an isolated pair of neutral O atoms, lowest electronic state found, relative to the separate atoms
functional: scalar-relativistic ωB97M-V
remark: not checked against measurements
energy relative to the separated atoms at R = 0.07 Å: 8411.6 eV
energy relative to the separated atoms at R = 0.1 Å: 5022.6 eV
energy relative to the separated atoms at R = 0.125 Å: 3524.6 eV
energy relative to the separated atoms at R = 0.15 Å: 2582.7 eV
energy relative to the separated atoms at R = 0.2 Å: 1525.3 eV
energy relative to the separated atoms at R = 0.25 Å: 995.0 eV

amorphous HfO2 film surface with an areal OH density of 6.7/nm², reaction O-[C3H7Cl2Si]* + HfCp(NMe2)3 → O-Hf(C5H5)(NMe2)2* + [C3H7Cl2Si]NMe2* (HfCp(NMe2)3 = (cyclopentadienyl)tris(dimethylamido)hafnium) at a full inhibitor layer of trichloro(propyl)silane (bound by Si(nPr)Cl3 + H* → SiC3H7Cl2* + HCl; 2.5 per nm²), less one molecule per cell,, 1.19 nm² surface unit cell, gas-phase pressure of 10 Pa
functional: transition-state theory on rev-vdW-DF2//r2SCAN+rVV10
remark: not checked against measurements; one patch of a glass that a learned potential made; with estimated vibrations
common logarithm of the forward reaction rate coefficient (per second, from the adsorbed state) at 250 °C: -13.3

H2O on the Si-terminated C49-TiSi2(021) surface (a < c < b)
functional: r2SCAN+rVV10//rev-vdW-DF2
remark: the same calculation in rev-vdW-DF2 missed its lab check on binding energies
harmonic free energy of adsorption at 10 Pa and 200 °C: 0.63 eV
harmonic free energy of adsorption at 10 Pa and 300 °C: 0.84 eV
harmonic free energy of adsorption at 10 Pa and 400 °C: 1.05 eV

β-Ga2O3(010) slab with a fluorinated surface holding 11.6 F per nm², reaction Ga* + 3 F* + 3 SiCl4(g) → Ga vacancy + GaCl3(g) + 3 SiFCl3(g) at a top Ga atom (originally bonded to 3 F and 2 O), surface unit cell of 1.37 nm²
functional: HSE06-D3(BJ)//r2SCAN+rVV10
remark: r2SCAN+rVV10 missed its lab check on which materials etch; the surface is metastable, as it has a lower form
energy change of the overall reaction per etched atom: 1.70 eV

gas-phase dissociative ionization e⁻ + AlMeCl2 → AlMeCl + Cl⁺ + 2 e⁻
functional: CCSD(T)//ωB97X-D3(BJ)
remark: not checked against measurements
thermochemical reaction threshold ΔE(0 K): 18.02 eV

Si (silicon) (space group P6_3/mmc), interstitial Na at the I3 (T2) stacking fault on (0001), charge state +1, relative to its most stable bulk site
functional: PBEsol on rescaled r2SCAN geometries (VASP)
remark: not checked against measurements
site energy at 0.0 Å from the fault center with 6 Si neighbors: 0.009 eV

clean TiN(100), MoOCl4 adsorbed on a full inhibitor layer of butanethiol (bound by BuSH → C4H9S* + ½ H2; 5.6 per nm²), less one molecule per cell,, 1.78 nm² surface unit cell
functional: r2SCAN+rVV10
remark: not checked against measurements; it binds more strongly between the inhibitors; the adsorbed precursor is ionized, so this holds only at about one per cell; the reference layer relaxed to a lower form
molecular ΔE_ads (negative for binding): -1.35 eV

gas-phase dissociative ionization e⁻ + Ta(NtBu)(NH2) → Ta(NH2)⁺ + NtBu + 2 e⁻
functional: r2SCAN-D4//ωB97X-D3(BJ)
remark: not checked against measurements; a ground state's spin is unsure
thermochemical reaction threshold ΔE(0 K): 12.54 eV

Si-site B at the symmetric tilt grain boundary with (114) boundary plane and [1-10] tilt axis in C11b MoSi2, substituted for the most compressed Si atom, one solute atom per 0.81 nm² of grain boundary
functional: r²SCAN
remark: not checked against measurements
E_seg relative to a substitutional site in bulk MoSi2 (negative if bound): -0.86 eV

gas-phase dissociation SiF2(NEt2)⁻ → SiF2⁻ + NEt2
functional: ωB97M-V//ωB97X-D3(BJ)
remark: not checked against measurements
ΔE of dissociation at 0 K: 3.52 eV

amorphous Al2O3 film surface with an areal OH density of 7.2/nm², reaction [C4H9O3P]H* + Ru(EtCp)2 → [C4H9O3P]Ru(EtCp)* + EtCpH (Ru(EtCp)2 = bis(ethylcyclopentadienyl)ruthenium) at a full inhibitor layer of butylphosphonic acid (bound by BuPO3H2 + OH* → PC4H10O3* + H2O; 5.4 per nm²), 1.11 nm² surface unit cell
functional: ωB97M-V//r2SCAN+rVV10
remark: not checked against measurements; one patch of a glass that a learned potential made; the reference layer relaxed to a lower form; the slab has a lower form
energy change of reaction from isolated reactants to adsorbed products: 2.27 eV

the reaction MoCp(CO)2(NO)* → MoCp(CO)(NO)* + CO* on Mo(110) precovered with 1.1 (Cp) per nm², 1.75 nm² cell
functional: optB88-vdW//rev-vdW-DF2
remark: the same calculation in rev-vdW-DF2 missed its lab check on clean surfaces' barriers; the barrier may be too high, as the path starts above the reactants' lowest state
ETS relative to the gas-phase reactant: -5.35 eV

gas-phase dissociative electron attachment e⁻ + CuCp(NMe3) → Cu(NMe3) + Cp⁻
functional: B2GP-PLYP-D3(BJ)//ωB97X-D3(BJ)
remark: not checked against measurements
thermochemical reaction threshold ΔE(0 K): 1.55 eV

dried amorphous SiO2 substrate with exposed, strained silicon sites and 1.4 × 10¹⁴ free OH groups per cm², B atom (in BF2; bonded to 2 F, and to O of the surface) of reacted BF3 (split into BF2 (on O) and F (on Si)), adsorption density 0.69 nm⁻²
functional: HSE06 ΔSCF on r2SCAN+rVV10 geometries
remark: its lab check passed, but had no case like this; one small patch, and a learned potential made the glass; the surface is metastable, as it has a lower form; other products may be lower
B 1s binding energy (referenced to the vacuum level of the adsorbate-free surface, calibrated to one measured line): 200.90 eV

Cu in place of one Sc atom in the top plane of the Sc-terminated ScSi(010) surface, axes c < a < b
functional: BEEF-vdW on rescaled rev-vdW-DF2 geometries
remark: the same calculation in rev-vdW-DF2 missed its lab check on pure metals
substitution energy of Cu for Sc relative to bulk Cu and bulk Sc: 1.75 eV

Pt(110) slab, initially bare, with Cl surface coverage of 2.3 atoms per square nanometre, removal of one surface atom as Pt(g), surface unit cell of 0.87 nm²
functional: rev-vdW-DF2//r2SCAN+rVV10
remark: not checked against measurements; an upper bound; its electronic state is in doubt; r2SCAN+rVV10's magnetism here may be an artefact
lowest-energy removal cost among the sites examined, any ligands taken off the surface: 5.91 eV

an isolated pair of neutral Sn and Hg atoms, lowest electronic state found, relative to the separate atoms
functional: scalar-relativistic r2SCAN
remark: not checked against measurements
energy relative to the separated atoms at R = 0.4 Å: 8680.3 eV
energy relative to the separated atoms at R = 0.45 Å: 6062.8 eV
energy relative to the separated atoms at R = 0.5 Å: 4385.8 eV
energy relative to the separated atoms at R = 0.6 Å: 2463.6 eV
energy relative to the separated atoms at R = 0.7 Å: 1426.8 eV
energy relative to the separated atoms at R = 0.8 Å: 849.9 eV

gas-phase dissociative electron attachment e⁻ + HNsBu2 → NsBu2 + H⁻, parent molecule: di-sec-butylamine
functional: r2SCAN-D4//ωB97X-D3(BJ)
remark: not checked against measurements
thermochemical reaction threshold ΔE(0 K): 2.98 eV

(0001) face of bare cobalt, ordered monolayer of the phosphonic acid C4H11O3P (R-PO(OH)2 → RPO3H* + ½ H2, R = butyl), 4.76 molecules/nm², 1 per cell
functional: BEEF-vdW on rev-vdW-DF2 geometries
remark: not checked against measurements
ΔE_rxn per molecule (vs uncoated surface + gas, negative if favourable): -1.37 eV
work function Φ of the uncoated substrate: 5.14 eV

Ti(CH3CH(CH2)CH3)(CH3)Cl2* → Ti(CH3)Cl2* + CH3CH(CH2)CH3* on the Al-terminated γ-TiAl(110) surface
functional: optB88-vdW//rev-vdW-DF2
remark: this method puts whole depositions too far uphill
energy of reaction with all species adsorbed separately: 0.28 eV

ε-TaN(10-11) slab with a layer of C adatoms on its N-terminated surface, 1.12 nm² surface supercell
functional: optB88-vdW//rev-vdW-DF2
remark: not checked against measurements
mean reaction energy per adsorbate for forming the adlayer from CH4(g) and H2(g), at 0.9 nm⁻²: 1.68 eV
mean reaction energy per adsorbate for forming the adlayer from CH4(g) and H2(g), at 3.6 nm⁻²: 1.80 eV

reaction 3 Rh(CH2CHCH2)(CO)2(g) + 4 SiH3CH3(g) → Rh3Si4(s) + 13/3 CH3CHCH2(g) + 6 CO(g) + 13/2 H2(g)
functional: ωB97M-V with measured sublimation enthalpies and rev-vdW-DF2's formation energy of the solid
remark: this method missed its lab check
298 K reaction enthalpy: -4.09 eV

amorphous indium gallium zinc oxide with an atomic ratio of In:Ga:Zn = 5:1:6, O atom (bonded to 1 Ga and 3 Zn at 1.88 to 2.18 Å), pristine structure from quench run 1
functional: LAK on r2SCAN geometries
remark: such values missed their lab check; a learned potential made the glass
electric quadrupole coupling constant C_Q of the O-17 nucleus: -3.16 MHz

pair of neutral H and Ca atoms in vacuum, lowest-lying state found, measured from the free-atom dissociation limit
functional: scalar-relativistic CCSD(T)
remark: not checked against measurements; less sure, as one determinant describes the pair poorly
energy relative to the separated atoms at R = 0.8 Å: 17.88 eV

elementary step cyclo[C(CH2CH3)(O)CHCCHCH]* → cyclo[C(CH2CH3)(O)CCCHCH]* + H* on the Rh(211) surface
functional: RPBE//rev-vdW-DF2
remark: not checked against measurements
energy of reaction with all species adsorbed separately: -0.19 eV

amorphous indium gallium oxide with an atomic In:Ga ratio of 3:1, In atom (bonded to 6 O; 3.84 Å from the defect) at interstitial H (charge -1; as H on metal; nearest metals Ga at 1.5 Å, In at 2.3 Å, In at 2.5 Å, In at 3.3 Å and Ga at 3.4 Å)
functional: HSE06 on r2SCAN geometries
remark: such values missed their lab check, which had only other elements; a learned potential made the glass; usually not the lowest form at this charge; includes a lasting rearrangement of the glass
C_Q (e²qQ/h) of ¹¹⁵In: -137 MHz

elementary step W(OH)F4* + * → WF4* + OH* on tetragonal WSi2(112) with Si termination
functional: harmonic transition-state theory on r2SCAN+rVV10//rev-vdW-DF2
remark: the same calculation in rev-vdW-DF2 missed its lab check on barriers
log10 k_fwd (s⁻¹) at 200 °C: 10.4
log10 k_fwd (s⁻¹) at 300 °C: 11.0
log10 k_fwd (s⁻¹) at 400 °C: 11.3
log10 of the backward rate constant in site⁻¹ s⁻¹ at 300 °C and unit coverages: 8.7

glassy InGaZnO4, O atom (bonded to 3 In; 3.47 Å from the defect) at interstitial H (charge -1; as H on metal; nearest metals In at 1.9 Å, Ga at 2.0 Å, Zn at 2.6 Å, Ga at 3.1 Å and Zn at 3.4 Å)
functional: r²SCAN
remark: not checked against measurements; a learned potential made the glass; usually not the lowest form at this charge; without the cell's charged background, about 0.2 eV higher per unit of positive charge; with the core hole its sign may differ
O 1s binding energy shift in the initial-state approximation, relative to the O mean in the pristine film: -0.06 eV
initial-state ΔBE(O 1s) vs. the same atom without the defect: -0.19 eV

Cl_O in amorphous In-Ga-Zn-O (In:Ga:Zn = 1:2:1), O site originally coordinated by Zn (1.99 Å), two In (2.16 and 2.23 Å) and Ga (2.18 Å)
functional: r²SCAN
remark: a learned potential made the glass; not checked against measurements; one site in one model; in a larger cell the conduction band may take its electrons; includes a lasting rearrangement of the glass
trap depth Ec − Et (+1/-1): -0.34 eV

LiTaO3 (lithium tantalate) (space group R3c), LiNbO3 structure, strained along the (10-10) normal, in-plane lattice vectors fixed
functional: r²SCAN
interatomic distance of the most elongated Li-O neighbor pair at 8.6% strain in tension: 2.422 Å
interatomic distance of the most elongated Li-O neighbor pair at 9% strain in tension: 2.460 Å
interatomic distance of the most elongated Li-O neighbor pair at 9.4% strain in tension: 2.516 Å
interatomic distance of the most elongated Li-O neighbor pair at 9.8% strain in tension: 2.560 Å
interatomic distance of the most elongated Li-O neighbor pair at 10.5% strain in tension: 2.636 Å
interatomic distance of the most elongated Li-O neighbor pair at 12% strain in tension: 2.786 Å

CH3N on the (0001) surface of ruthenium
functional: rev-vdW-DF2
q_ads (Bader): -0.57 e
ΔΦ upon adsorption (1 adsorbate per 1.02 nm²): -0.47 eV
highest adsorbate normal-mode frequency (harmonic approximation): 2991 cm^-1

splitting of chemisorbed TaCl3 into adsorbed TaCl2 and a chlorine adatom on Al-terminated Al3Ta(110)
functional: harmonic transition-state theory on r2SCAN+rVV10//rev-vdW-DF2
remark: the same calculation in rev-vdW-DF2 missed its lab check on barriers
log10 k_fwd (s⁻¹) at 200 °C: 8.5
log10 k_fwd (s⁻¹) at 300 °C: 9.2
log10 k_fwd (s⁻¹) at 400 °C: 9.8
log10 of the backward rate constant in site⁻¹ s⁻¹ at 300 °C and unit coverages: 9.4
log10 of the probability of reaction per surface impingement from the gas at 300 °C: 0.0